| Compound | Space group | System | Theory | Result |
|---|---|---|---|---|
| Ce2PaNp3P6 | C2/m | - | DFT-r2SCAN | cell volume per atom 24.3 Å³/atom |
| RbCaRuCl6 | P312, No. 149 | - | r2SCAN+rVV10 | energy separation to the next valence band of the same spin 0.00 eV |
| Hf4CN2 | C2/m, No. 12 | - | DFT-r2SCAN | average Bader charge of Hf 1.55 e; average Bader charge of C -2.31 e; average Bader charge of N -1.94 e |
| CrPd5Bi | P4/mmm | - | DFT-r2SCAN | average Bader charge of Cr 1.01 e; average Bader charge of Pd -0.32 e; average Bader charge of Bi 0.57 e |
| Sr3OS2 | P-3m1, No. 164 | - | DFT-r2SCAN | mean Bader basin volume V_Bader of Sr 18.4 Å3; mean Bader basin volume V_Bader of O 20.6 Å3; mean Bader basin volume V_Bader of S 33.3 Å3 |
| Cs2CeBr2Cl4 | I4/mmm, No. 139 | - | r2SCAN+rVV10 | cell volume per atom 33.8 Å³/atom |
| TbAl2 | Fd-3m, No. 227 | - | DFT-r2SCAN | main component V_zz of the EFG tensor at Tb 0.00 ×10²¹ V/m²; main component V_zz of the EFG tensor at Al 1.22 ×10²¹ V/m²; η_Q(Al) 0.00; unsigned quadrupole coupling constant (QCC) of Al 4.34 MHz; frequency of the uppermost Al NQR line 1.30 MHz |
| Cu3Nb2O8 | P-1, No. 2 | - | r2SCAN+U | convex hull distance ΔE_hull 71 meV per atom; volumetric mass density 5.17 g/cm³ |
| Sc5Au2 | Ibam, No. 72 | - | DFT-r2SCAN | PDOS(E_F) of scandium 3d orbitals per eV per atom of Sc 0.50; PDOS(E_F) of gold 5d orbitals per eV per atom of Au 0.053 |
| YNiPb | Pnma, No. 62 | - | DFT-r2SCAN | density of states at the Fermi level with spin-orbit coupling 0.50 per eV per atom |
| LiC2HO4·H2O | P1, No. 1 | - | DFT-r2SCAN | H–O nearest-neighbor distance 0.98 Å; C–O nearest-neighbor distance 1.21 Å; Li–O nearest-neighbor distance 2.02 Å |
| SnVO4 | I41md | - | DFT-HSE06 | calculated E_g^dir 2.76 eV; calculated electronic band gap E_g with SOC included 2.76 eV |
| Sc3VO | P4/mmm, No. 123 | - | DFT-r2SCAN | ε_2 at 0.5 eV excluding the intraband (Drude) term 33; ε_2 at 0.75 eV excluding the intraband (Drude) term 25; ε_2 at 1 eV excluding the intraband (Drude) term 19; ε_2 at 1.25 eV excluding the intraband (Drude) term 18; ε_2 at 1.5 eV excluding the intraband (Drude) term 17; ε_2 at 2 eV excluding the intraband (Drude) term 15 |
| FeNiSb6 | C2/m, No. 12 | 57Fe Mössbauer spectrum | DFT-r2SCAN | Fe IS vs. α-Fe 0.32 mm/s; quadrupole splitting (QS) at the Fe site -0.24 mm/s; main component V_zz of the EFG tensor at Fe -1.43 ×10²¹ V/m²; η_Q(Fe) 0.22 |
| Zr4InGe7 | I-4m2, No. 119 | - | DFT-r2SCAN | occupation n_4s per Ge atom 1.4; centre of gravity of the occupied Ge 4s states with respect to the Fermi energy -8.88 eV; occupation n_4p per Ge atom 2.7; centre of gravity of the occupied Ge 4p states with respect to the Fermi energy -3.47 eV |
| SrCdBiI | R-3m, No. 166 | - | r2SCAN+rVV10 | m*_DOS (electrons) 0.19 m0; effective density of states in the conduction band at room temperature 2.1e+18 cm⁻³; ΔE to next CB 0.72 eV; hole effective mass 0.65 m0; m_dh* 1.5 m0; effective density of states in the valence band at room temperature 4.8e+19 cm⁻³ |
| Sr(BF4)2 | C2/m | - | DFT-r2SCAN | mean Bader basin volume V_Bader of Sr 16.8 Å3; mean Bader basin volume V_Bader of B 1.0 Å3; mean Bader basin volume V_Bader of F 13.4 Å3 |
| C21H13CdNO4 | P-1 | - | r2SCAN+SOC | r2SCAN band gap with spin-orbit coupling 2.91 eV |
| Pb3MnBr6Cl2 | C2/m | - | r2SCAN+U+rVV10 | mean Bader basin volume V_Bader of Pb 25.1 Å3; mean Bader basin volume V_Bader of Mn 12.5 Å3; mean Bader basin volume V_Bader of Br 38.1 Å3; mean Bader basin volume V_Bader of Cl 34.6 Å3 |
| LaNiPdSnSb | P4/nmm | - | DFT-r2SCAN | PDOS(E_F) of lanthanum 5d orbitals per eV per atom of La 0.50; PDOS(E_F) of lanthanum 4f orbitals per eV per atom of La 0.091; PDOS(E_F) of nickel 3d orbitals per eV per atom of Ni 0.53; PDOS(E_F) of palladium 4d orbitals per eV per atom of Pd 0.17; PDOS(E_F) of tin 5s orbitals per eV per atom of Sn 0.057; PDOS(E_F) of tin 5p orbitals per eV per atom of Sn 0.28 |
| K3ZnNi2F9 | P4/mmm, No. 123 | - | DFT-HSE06 | maximum absolute site-projected moment within Ni spheres 1.75 Bohr magnetons |
| RbAuPo | Pmma, No. 51 | - | r2SCAN+rVV10 | shear modulus 9.7 GPa; E 24.9 GPa; Poisson coefficient 0.28; volumetric mass density 7.34 g/cm³; B 18.0 GPa; universal anisotropy 1.4 |
| 2H-BaNiO3 | P63/mmc | - | r2SCAN+U | average electron effective mass 2.10 m0 |
| SrAgSb | P63/mmc | - | r2SCAN+rVV10 | enthalpy of formation -0.87 eV per atom |